First-principles data

Q: What does r²SCAN give for AgAu3In (P21/m)?
A: The nearest neighbours (Au–In) is 2.85 Å and the nearest neighbours (Ag–Au) is 2.87 Å.

Task: estimate the r2SCAN+rVV10 result for NdHoCl3 (C2/m).
Answer: nearest neighbours (Ho–Cl) 2.72 Å and nearest neighbours (Nd–Cl) 2.78 Å

Task: estimate the r²SCAN result for Ti$_2$RhAl (F$\bar{4}$3m, No. 216).
Answer: nearest neighbours (Ti–Al) 2.70 Å, nearest neighbours (Ti–Rh) 2.70 Å and nearest neighbours (Ti–Ti) 2.70 Å

Q: What does r2SCAN+rVV10 give for C$_{11}$H$_{10}$Br$_2$O$_2$ (P$\bar{1}$, No. 2)?
A: The nearest neighbours (C–H) is 1.08 Å, the nearest neighbours (C–O) is 1.21 Å, the nearest neighbours (C–C) is 1.38 Å and the nearest neighbours (C–Br) is 1.90 Å.

Task: estimate the r2SCAN+rVV10 result for PdIBr (P21/c).
Answer: nearest neighbours (Pd–Br) 2.49 Å and nearest neighbours (Pd–I) 2.60 Å

Task: estimate the r²SCAN result for Sr$_3$Zn$_4$Si$_2$ (C2/m, No. 12).
Answer: nearest neighbours (Zn–Si) 2.46 Å and nearest neighbours (Sr–Zn) 3.30 Å

Task: estimate the r²SCAN result for ZrAgInAl (Pmmm).
Answer: nearest neighbours (Ag–In) 2.96 Å and nearest neighbours (Zr–Al) 2.96 Å

Task: estimate the r²SCAN result for Rb4RuO5 (C2).
Answer: nearest neighbours (Ru–O) 1.79 Å and nearest neighbours (Rb–O) 2.67 Å